We ran rev-vdW-DF2 on Mo(CO)6 on O-precovered Mo(110) (4.6 O/nm²) (1.75 nm² cell) and found that its net Bader charge on the adsorbate is -2.67 e, its work function change on adsorption is 0.20 eV and its highest harmonic wavenumber of the adsorbate is 2040 cm-1.